crystal & symmetry & method & mean atomic volume [Å^3/atom] \\
\hline
Cd4SSe2Te & I-42m & DFT-PBEsol & 28.6 \\
Ni$_{4}$Cu$_{4}$Zn & I4/mmm & PET-OMat-S (machine-learned potential) & 11.4 \\